crystal  symmetry  theory  formation energy from the elements [eV/atom]
Al2N2O3SiSr  P2_12_12_1  DFT (r2SCAN)  -2.6
half-Heusler CoMnSb  -  DFT (r2SCAN)  -0.1
ScNbPd2Sn2  R3m  DFT (r2SCAN)  -0.7
NiMnSc2O6  P21/c  DFT (r2SCAN)  -2.8
CdAlSbTe  Pca21  r2SCANh  -0.4
Nb2O11Sr6  P1  r2SCAN+rVV10  -3.2
As3Ni4Rb  P4/mmm  r2SCAN+rVV10  -0.4
ilinskite (Cl3Cu5NaO8Se2)  -  r2SCAN+U  -1.0
zircon O4ScV  -  hybrid DFT (HSE06)  -3.0
AlNaTe2  I4/mcm  DFT (r2SCAN)  -0.8
CoF5Sr  P2_1/c  r2SCAN+U  -3.1
rutile O2Pd  -  DFT (r2SCAN)  -0.4
CuIn3P2Se2  P-4m2  r2SCAN+rVV10  -0.4
Al4Cr2O12Zn3  C2/m  r2SCAN+U  -2.7
ScMg2Zn  Pmma  DFT (r2SCAN)  -0.2
AgAlTeS  Cc  r2SCANh  -0.7
Bi4CdTe7  P-3m1  HSE06+D3  -0.3
Mg2Na2O12S3  C2/c  DFT (r2SCAN)  -2.1
Bi3Sc4Se  P4/mmm  r2SCAN+rVV10  -1.1
As4HgSi2Zn  I-4  r2SCAN+rVV10  -0.1
RuSeTe  P2_13  DFT (r2SCAN)  -0.4
Cr5O24P6Zn2  P-1  r2SCAN+rVV10  -2.4
O5UW  Pcca  DFT (r2SCAN)  -2.9
Ni6SbSn2  I4mm  r2SCAN+rVV10  -0.1